crystal, case, functional, remark, initial-state Y 3d core-level binding energy shift relative to the pristine crystal for an atom 1.0 Å from the defect center [eV], initial-state Y 3d core-level binding energy shift relative to the pristine crystal for an atom 3.1 Å from the defect center [eV], "Y 3d binding energy shift from the defect-free crystal in the initial-state approximation, for one atom 3.8 Å from the defect centre (lower value of 2 site types at this distance) [eV]", "Y 3d BE shift vs. defect-free bulk in the initial-state approximation (single atom 3.8 Å from the defect centre, higher-valued of 2 environments at this distance) [eV]", "Y 3d binding energy shift from the defect-free crystal in the initial-state approximation, for one atom 4.1 Å from the defect centre (lower value of 2 site types at this distance) [eV]", "Y 3d BE shift vs. defect-free bulk in the initial-state approximation (single atom 4.1 Å from the defect centre, higher-valued of 2 environments at this distance) [eV]"
C-type O3Y2, "H_i-H_i, q = 0", r2SCAN, "such values missed their lab check, which had only other elements", -0.01, -0.01, -0.03, 0.22, -0.07, 0.13